At the PBEsol level, La2YO3 (P-3m1) shows a formation energy of -3.02 eV/atom.